DFT results

Q: What does PBEsol give for K2La2SiC3O12 (space group Pm) (+0.75% biaxial strain in the (001) plane)?
A: The electron band mass is 1.00 mₑ.

Q: What does rVV10 give for Ca$_{2}$BiNbO$_{6}$ (space group Pmm2)?
A: The electron band mass is 2.06 mₑ.